formula; symmetry; case; method; remark; result
one adsorbed P atom on the bare (100) surface of TiN; -; -; rev-vdW-DF2; the same calculation in r2SCAN+rVV10 missed its lab check on barriers; minimum activation energy for surface diffusion by hopping 1.357 eV
bare beta-Ga₂O₃(010); -; reaction Ga* + 3 Hacac(g) → Ga vacancy holding 3 H + Ga(acac)3(g) at a top Ga atom (originally bonded to 3 O), 1.37 nm^2 surface supercell; rev-vdW-DF2//r2SCAN+rVV10; "r2SCAN+rVV10 missed its lab check on which materials etch; the surface is metastable, as it has a lower form"; overall reaction energy, normalized per atom removed -3.51 eV
Ir(111) with adsorbed CF; -; -; optB88-vdW//rev-vdW-DF2; the same calculation in rev-vdW-DF2 missed its lab check; formation energy referenced to gas-phase CH₄, HF and H₂ 1.08 eV
gaseous CH2FCH=CH2; -; name: 3-fluoropropene; ωB97X-D3(BJ); -; "least positive CH₂ fragment charge (Hirshfeld) 0.00 e; most positive CH₂ group charge (Hirshfeld) 0.13 e; q_Hirshfeld(CH group) -0.02 e; Hirshfeld charge q(F) -0.11 e"
a-In-Ga-O (cation ratio In:Ga = 3:1); -; "O atom (neighbours In at 1.99 Å (which has 4 O), In at 2.05 Å (5 O), In at 2.13 Å (6 O); 2.01 Å from the defect) at an O vacancy (charge +2; the missing O was bonded to 3 In; nearest metals In at 2.2 Å, In at 2.3 Å, In at 2.3 Å, In at 3.6 Å and In at 3.6 Å)"; r2SCAN; "not checked against measurements; a learned potential made the glass; without the cell's charged background, about 0.2 eV higher per unit of positive charge; with the core hole its sign may differ"; "O 1s binding energy shift without final-state effects, relative to the O average in the defect-free film 0.31 eV; initial-state O 1s core-level binding energy shift relative to the same atom in the defect-free structure 0.84 eV"
Al(CH3CH(CH2)CH3)2I adsorbed on Al/Sc-terminated Al3Sc(111); -; -; detailed balance with unit sticking on optB88-vdW//rev-vdW-DF2; "the same calculation in rev-vdW-DF2 missed its lab check on binding energies; an adsorbate has partly split; some starts fell apart, so it may be short-lived"; "log₁₀ of the desorption rate coefficient in s⁻¹ at 200 °C -3.3; log₁₀ of the desorption rate coefficient in s⁻¹ at 300 °C 0.6; log₁₀ of the desorption rate coefficient in s⁻¹ at 400 °C 3.2"
Ru; P63/mmc; free-standing 0.8 nm diameter [2-1-10] nanowire, 10 atoms per repeat; RPBE on rescaled r2SCAN geometries; functionals differ widely on its moments; max. site magnetic moment 0.00 Bohr magnetons
Sc + Hg system (two neutral atoms in free space); -; lowest unrestricted SCF solution located; scalar-relativistic r2SCAN; -; "S² expectation value at an internuclear distance of 0.7 Å 3.77; S² expectation value at an internuclear distance of 0.8 Å 3.77; S² expectation value at an internuclear distance of 0.9 Å 3.77; S² expectation value at an internuclear distance of 1 Å 3.77; S² expectation value at an internuclear distance of 1.1 Å 3.77; S² expectation value at an internuclear distance of 1.2 Å 3.76"
a-Al₂O₃/β-Ga₂O₃(-201); -; "O atom (bonded to 3 Al at 1.76 to 2.08 Å; 4.8 Å from the defect's centre; 3.5 Å into the amorphous Al2O3 from the interface) at an O vacancy (charge 0; 5.4 Å into the amorphous Al2O3 from the interface) in a stack"; r2SCAN ΔSCF on HSE06 geometries; "atoms' shifts narrowly missed their lab check; one small model of the interface; the glass has partly ordered"; O 1s BE shift vs. the same atom without the defect -0.07 eV
Si₃H₈ adsorbed on the ScSi (010) face terminated by scandium and silicon (c axis shortest, b axis longest); -; -; rev-vdW-DF2; some starts fell apart, so it may be short-lived; "minimum bond length from adsorbed-species silicon to surface scandium 2.72 angstrom; minimum bond length from adsorbed-species hydrogen to surface scandium 1.96 angstrom; maximum Si-H bond length within the adsorbate 1.73 angstrom; r(Si–Si) within the adsorbate 2.37 angstrom"
bixbyite In2O3; Ia-3; interstitial O, net spin 1 μB at charge +1 and 0 μB at charge 0; DD-r2SCAN; such values missed their lab check; "vertical emission energy for radiative electron capture at charge state +1 0.48 eV; optical ionization energy (vertical) for electron detrapping from charge 0 3.31 eV"
GaF₃(01-12) with a single extra GaF₃ formula unit; -; reaction Ga* + 3 F* + 3 Al(CH3)3(g) → Ga(CH3)3(g) + 3 AlF(CH3)2(g) at the added Ga atom (originally bonded to 6 F), 2.01 nm^2 surface supercell; ωB97M-V//r2SCAN+rVV10; r2SCAN+rVV10 missed its lab check on which materials etch; overall reaction energy, normalized per atom removed -0.74 eV
a single Al adatom on Mo(100); -; -; transition-state theory on PBEsol; "the same calculation in r2SCAN+rVV10 missed its lab check on barriers; the prefactor is assumed, and may be tenfold off"; "atomic exchange rate per path, adatom with surface atom, at 25 °C 1.3e-12 s⁻¹; atomic exchange rate per path, adatom with surface atom, at 100 °C 1.2e-07 s⁻¹; atomic exchange rate per path, adatom with surface atom, at 250 °C 0.055 s⁻¹; atomic exchange rate per path, adatom with surface atom, at 400 °C 75 s⁻¹"
clean α-Al₂O₃(0001) surface; -; "surface Al atom (bonded to 5 O; 1.5 Å below the adsorbate-free surface's top heavy atom) beside reacted SiI4 (split into I3Si (on Al and O) and I (on Al)), surface concentration Γ = 0.73 nm⁻²"; HSE06 ΔSCF on r2SCAN+rVV10 geometries; "its lab check passed, but had no case like this; other products may be lower"; binding energy offset of the aluminum 2p3/2 photoemission peak from the substrate's own peak 0.40 eV
C15 HfMo₂; -; cell and coordinates from the r²SCAN meta-GGA; LAK + Boltzmann transport with a constant mean free path; the same calculation in r2SCAN missed its lab check; normal Hall coefficient at 295 K (low field, negative for n-type conduction) -0.072 ×10⁻¹⁰ m³/C
Ir + Pb system (two neutral atoms in free space); -; lowest-lying state found, measured from the free-atom dissociation limit; scalar-relativistic ωB97M-V; not checked against measurements; "interatomic potential energy U(r) at r = 1 Å 374.7 eV; interatomic potential energy U(r) at r = 1.1 Å 240.0 eV"
initially bare Y₂O₃(111) slab in the bixbyite structure with 3.1 O/nm² removed and 2 Cl added in place of each; -; reaction O(surface) + Cl2(g) → 2 Cl(surface) + 1/2 O2(g), 1.94 nm^2 surface supercell; RPBE//r2SCAN+rVV10; "not checked against measurements; a rebuilt layer, which a real surface needn't reach"; average reaction energy from zero to this coverage -1.70 eV
SiF₃_ad → SiF₂_ad + F_ad on RhSi(011) (MnP-type, Si-terminated, axes b < a < c); -; -; harmonic transition-state theory on optB88-vdW//rev-vdW-DF2; the same calculation in rev-vdW-DF2 missed its lab check on barriers; "log10 kf(200 °C) in s⁻¹ 10.7; log10 kf(300 °C) in s⁻¹ 11.0; log10 kf(400 °C) in s⁻¹ 11.2; log10 of the reverse rate constant in s⁻¹ at 300 °C, per site at unit coverages 8.0"
gaseous WClBr⁻; -; sextet, anion of: bromochlorotungsten; ωB97X-D3(BJ); "a ground state's spin is unsure; the ion may have a lower form"; zero point energy (ZPE) 0.037 eV
polar orthorhombic HfO₂; Pca2₁, orthorhombic; N_O-V_O, at the global minimum of its migration energy profile; r2SCAN; "a rival form or path lies close; not checked against measurements"; "ΔV_rel (q = +1, EF = EV) 1.4 Å3; defect relaxation volume in charge state +1 at EF = E_CBM 3.2 Å3"
amorphous InGaZnO4; -; "In atom (neighbours O at 2.09, 2.11, 2.14, 2.17 and 2.21 Å; nearest metal Zn at 3.12 Å; 5.17 Å from the defect) at an O vacancy (charge +1; the missing O was bonded to 1 In, 1 Ga and 1 Zn; nearest metals In at 1.9 Å, Zn at 2.1 Å, Ga at 2.3 Å, In at 3.0 Å and In at 3.4 Å)"; LAK on r2SCAN geometries; "a learned potential made the glass; it may ionize in a larger cell; this form is never the stable one in HSE06"; "site-projected s spin magnetisation (PAW sphere) 0.004 electrons; p-projected spin density integrated over the atomic PAW sphere 0.001 electrons; local d spin magnetization in the PAW sphere 0.001 electrons"
BBB* ⟶ B2* + B* dissociation on the mixed Ru/Si-terminated (110) facet of RuSi (CsCl type); -; -; harmonic transition-state theory on r2SCAN+rVV10//rev-vdW-DF2; "the same calculation in rev-vdW-DF2 missed its lab check on barriers; the surface itself rearranges; the saddle has no imaginary mode on a rigid slab"; "log10 kf(200 °C) in s⁻¹ -1.8; log10 kf(300 °C) in s⁻¹ 0.9; log10 kf(400 °C) in s⁻¹ 2.7"
WC; P-6m2, hexagonal; vacancies created by randomly removing C atoms, concentration 24% on the carbon sublattice, 11.8 per 100 sites overall; PBEsol; -; "mass per unit volume 15.9 g/cc; volume dilatation referred to a perfect lattice of as many sites (uncertain by no less than 0.5 percentage points) -2.2 %"
Ir self-diffusion along the coincidence interface of Ir(111) with Si-terminated 3C-SiC(111); -; matched at 4:3 surface cells, rotated by 30°, SiC strained by 1.9% and 1.9%; RPBE; "the same calculation in r2SCAN missed its lab check; an idealized interface"; "migration activation energy of Ir monovacancies along [-101] 2.34 eV; migration activation energy of Ir monovacancies along [1-21] 2.34 eV; self-interstitial migration barrier along [-101] (Ir) 1.10 eV; self-interstitial migration barrier along [1-21] (Ir) 1.10 eV"